| Crystal | Space group | System | Theory | Computed electronic band gap [eV] |
|---|---|---|---|---|
| Mg<sub>2</sub>Ge<sub>3</sub>ZnO<sub>6</sub> | Pm | - | HSE06 | 2.02 |
| Pd<sub>6</sub>FeHf | P4/mmm | under biaxial strain of -2.4% in the (001) plane, other dimensions fixed | HSE12s | 0.00 |